Computed values

Calculations on MoNb2TaS8 (Pmm2) with HSE06+D3(BJ) yield a D(E) averaged from about 0.4 eV below to about 0.4 eV above EF of 0.370 states/eV per atom.
With r2SCAN meta-GGA, we obtain for Ni4TiZrHfAs3P (Pm) (-2% equibiaxial strain in (001)) (remark: doubtful: the average over energy may be far from the value at the Fermi level itself, and can even change the other way) a D(E) averaged from about 0.4 eV below to about 0.4 eV above EF of 0.365 states/eV per atom.
With HSE12s, we obtain for VTa4CrB6 (P2/m) a D(E) averaged from about 0.4 eV below to about 0.4 eV above EF of 0.214 states/eV per atom.
Calculations on ZnAs2 (Pa-3) with SCAN+rVV10 yield a D(E) averaged from about 0.4 eV below to about 0.4 eV above EF of 0.503 states/eV per atom.